First-principles data

crystal & functional & remark & Ag_Si defect formation energy with chemical potentials from solid Ag and solid Si [eV] & solute segregation energy (zero at the corresponding site 4.6 Å deep, negative where this site is more stable) [eV] \\
\hline
Ag in place of one Si atom 1.4 Å below the Si-terminated NiSi2(111) surface & r2SCAN+rVV10 on rescaled rev-vdW-DF2 geometries & the same calculation in rev-vdW-DF2 missed its lab check on pure metals & 1.33 & 0.63 \\